Calculations on AuSbS2 [P3m1] with PBE yield an atomic volume of 27 Å3/atom.